DFT results

- gas-phase reaction Ti(MeCp)F3 → Ti(MeCp)F2 + F: a collision-limit estimate on ωB97M-V//PBE0-D3(BJ) (remark: not checked against measurements) log10 of the upper limit to the high-pressure-limit rate constant (s⁻¹) at 200 °C -38.1, log10 of the upper limit to the high-pressure-limit rate constant (s⁻¹) at 300 °C -28.4, log10 of the upper limit to the high-pressure-limit rate constant (s⁻¹) at 400 °C -21.5